Task: estimate the r²SCAN result for Al₄PSb₃ [I4̄2m, tetragonal].
Answer: computed band gap 1.4 eV